First-principles data

In4Al3P5Sb2 in Cm, As dopant on a Sb site (AsSb) (next to 3 Al and 1 In), on 1 of 4 sublattice sites by CAM-B3LYP -> calculated widest gap near the Fermi level 3.574 eV, calculated gap between filled and empty levels 3.574 eV
SiO2 in P1, Nb dopant on a Si site (NbSi) (site 2 of 4), on 1 of 16 sublattice sites by optB88-vdW -> net spin moment of the cell 1 μB, largest spin moment on one atom 0.668 μB
Mg3Zr4 in P63/m by r2SCAN -> density of states within about 0.4 eV of the Fermi level 0.813 states/eV per atom
TaRu3Co2Al4 in Amm2 by r2SCAN -> energy of formation -0.63 eV/atom
CaBiS2Cl in C2/m by WC -> calculated widest gap near the Fermi level 1.871 eV, calculated gap between filled and empty levels 1.871 eV
SrCaSn2Te4 in P2/m, neutral Sn-on-Te antisite (next to 2 Ca, 3 Sn and 1 Sr), 32-atom cell, from the pure elements by PBEsol (remark: doubtful) -> defect formation energy 2.53 eV
monoclinic Ga2Se3, Mo dopant on a Ga site (MoGa) (site 1 of 2), on 1 of 12 sublattice sites by LDA (remark: doubtful: it includes the strain energy of another functional's geometry) -> substitution energy 2.88 eV
Pd2Ag7 in P-31m, (0001)-oriented surface, 20.8 Å thick film by PET-OMat-S (machine-learned potential) -> surface energy 0.75 J/m2
LaPdAuIn in R3m by HSE06 (remark: doubtful: it includes the strain energy of another functional's geometry) -> energy of formation -0.84 eV/atom
Ta2CSe2 in C2/m by vdW-DF-cx -> density of states within about 0.4 eV of the Fermi level 0.212 states/eV per atom
Ba4Ti3O10 in Fmm2 by HSE06 -> calculated widest gap near the Fermi level 3.942 eV, calculated gap between filled and empty levels 3.942 eV
Ni8Sb in I4/mmm, neutral vacant Ni site (VNi) (next to 10 Ni and 2 Sb), 27-atom supercell, Ni-rich conditions by PBEsol -> defect formation energy 1.04 eV